First-principles data

At the r2SCAN level, Mg4Ga2AsPN8 (Pm) shows a mean distance from P to its 4 nearest neighbours of 1.670 Å and a mean distance from As to its 4 nearest neighbours of 1.798 Å.

At the r2SCAN level, ordered In0.75Ga0.25P0.5Sb0.5 (Cm) shows a mean distance from P to its 4 nearest neighbours of 2.581 Å.

At the r2SCAN level, ordered HgSn0.5Ge0.5AsP (C2) shows a mean distance from P to its 4 nearest neighbours of 2.509 Å and a mean distance from As to its 4 nearest neighbours of 2.590 Å.

According to r2SCAN, ordered In0.8Al0.2Sb0.2P0.8 (Imm2) has a mean distance from P to its 4 nearest neighbours of 2.545 Å.

At the r2SCAN level, Ga4Al2AsP5 (Cm) shows a mean distance from P to its 4 nearest neighbours of 2.370 Å and a mean distance from As to its 4 nearest neighbours of 2.428 Å.